Crystal  System  Method  Result
antipolar Pbca-ZrO₂ with 6.25% of the host cations replaced by silicon  polar-phase (111) in-plane lattice, ε_∥ = -1%, this phase in its lowest-energy epitaxial orientation, single quasirandom Zr₃₀Si₂O₆₄ supercell  r2SCAN+rVV10  effective coordination number of Si 4.7; mean bond length of Si 1.762 Å; effective coordination number of Zr 6.7; mean bond length of Zr 2.142 Å; effective coordination number of O 3.2; mean bond length of O 2.095 Å
monoclinic (P21/c) HfO2 with Si on 6.25% of the cation sites  clamped to the polar phase's (001) plane at 0% biaxial strain, in its own lowest orientation, one quasi-random Hf30Si2O64 cell  r2SCAN+rVV10  effective coordination number of Si 4.7; mean bond length of Si 1.740 Å; effective coordination number of Hf 6.5; mean bond length of Hf 2.106 Å; effective coordination number of O 3.1; mean bond length of O 2.064 Å